Simulation summary

DFT (r2SCAN) predicts that FeGaCm3S7 in P63 has a hull distance of 2 meV/atom, an atomization energy per atom of 4.98 eV per atom, a density ρ of 7.07 g cm⁻³, a net magnetic moment of 0.00 μB per formula unit and an E_form (SOC) of -1.671 eV per atom.
DFT (r2SCAN) gives Pu2S6Tl3V in C2/m a μ_Pu of 4.67 μB and a μ_V of 2.02 μB.
r2SCAN+rVV10 predicts that Cs3La2PuS6 in C2/m has a me* (DOS) of 10 m0, a Nc at 300 K of 8e+20 cm^-3, a CB1–CB2 separation within the CBM spin channel of 0.07 eV, an energy separation to the opposite-spin conduction band minimum of 0.32 eV, a hole density-of-states effective mass of 14 m0 and an effective density of states for holes at T = 300 K of 1.3e+21 cm^-3.
DFT (r2SCAN) predicts that FeMn3Si4 in R3 has a bulk modulus B of 191 GPa.
r2SCAN+U predicts that NiSc2B4O10 in P21/c has a hole mass 4° off [101] of 3.1 m0, a b-axis hole effective mass of 7.6 m0 and a mh* (29° from a) of 9.2 m0.
DFT (r2SCAN) predicts that Ga4In3Pd4 in Immm has an absorption cross section per particle volume (C_abs/V) for a small sphere immersed in water, 400 to 700 nm of 17 μm²/μm³ and an absorption cross section per particle volume (C_abs/V) for a small sphere immersed in water, 700 to 1350 nm of 3.6 μm²/μm³.
DFT (r2SCAN) predicts that SbSn2Ti6 in P-62m has a calculated Eg of 0.00 eV.
DFT (r2SCAN) gives Al2Pt2Y in P4/nmm an absorption cross section per particle volume (C_abs/V) for a small sphere immersed in water, 400 to 700 nm of 26 μm²/μm³ and an absorption cross section per particle volume (C_abs/V) for a small sphere immersed in water, 700 to 1350 nm of 5.1 μm²/μm³.